Calculated properties

Within r²SCAN, Co6Ga6Zr (space group Immm, No. 71) is found to have a largest sphere-integrated spin magnetisation of 1.71 μ_B and a ΔE (lowest non-altermagnetic order minus lowest altermagnetic order) of -105 meV per magnetic atom.
Within r2SCAN+U+rVV10, Br4Cl2Cs2Mo (space group C2/m, No. 12) is found to have a largest sphere-integrated spin magnetisation of 1.48 μ_B.
Within r²SCAN, CoCuY2 (space group P21/m, No. 11) is found to have a largest sphere-integrated spin magnetisation of 1.39 μ_B.
CoGaY (space group Pnma, No. 62) was studied in r²SCAN, where its largest sphere-integrated spin magnetisation equals 1.48 μ_B, its avg. spin splitting (VBM − 1 eV to VBM) equals 0.048 eV, its mean spin splitting ⟨ΔEs⟩ of the empty bands (lowest 1 eV) equals 0.057 eV, its maximal spin polarization P of the charge current equals 16 % and its ΔE (lowest non-altermagnetic order minus lowest altermagnetic order) equals 12 meV per magnetic atom.
Within r2SCAN+rVV10, CsGdCdTe3 (space group Cmcm) is found to have a largest sphere-integrated spin magnetisation of 7.03 μ_B and a ΔE (lowest non-altermagnetic order minus lowest altermagnetic order) of -0.9 meV per magnetic atom.
K2MnS4Ti (space group Fddd, No. 70) was studied in r2SCAN+rVV10, where its largest sphere-integrated spin magnetisation equals 3.93 μ_B.
NaO4PdPt (space group Imma, No. 74) was studied in r²SCAN, where its largest sphere-integrated spin magnetisation equals 0.53 μ_B and its ΔE (lowest non-altermagnetic order minus lowest altermagnetic order) equals -13 meV per magnetic atom.
Within r2SCAN+U, LaCoF5 (space group C2/c) is found to have a largest sphere-integrated spin magnetisation of 2.62 μ_B, an avg. spin splitting (VBM − 1 eV to VBM) of 0.011 eV, a mean spin splitting ⟨ΔEs⟩ of the empty bands (lowest 1 eV) of 0.007 eV and a ΔE (lowest non-altermagnetic order minus lowest altermagnetic order) of 0.0 meV per magnetic atom.